monoclinic LuBiO4 (space group #14) / MACE-MPA-0 (machine-learned potential) (remark: without LO-TO splitting) / top zone-centre optical mode: 615 cm^-1
trigonal YCuTe2 (space group #164) / GGA-PBEsol (remark: without LO-TO splitting) / top zone-centre optical mode: 189 cm^-1
tetragonal CuTa3Nb2Ru6 (space group #99) / GGA-PBEsol (remark: without LO-TO splitting) / top zone-centre optical mode: 243 cm^-1
orthorhombic ordered W0.5Mo0.5NbAs2 (space group #25) / PET-OMAD-S (machine-learned potential) (remark: without LO-TO splitting) / top zone-centre optical mode: 284 cm^-1